Crystal	Space group	Method	Lifetime of electrons at 2 eV by G0W0 [fs]	Inelastic mean free path of electrons at 2 eV by G0W0 [nm]	Inelastic mean free path of electrons at 5 eV by G0W0 [nm]	Lifetime of holes at 2 eV by G0W0 [fs]	Inelastic mean free path of holes at 2 eV by G0W0 [nm]
niobium telluride (Nb5Te4)	I4/m	G0W0@r²SCAN	5.7	1.1	0.8	6.1	1.2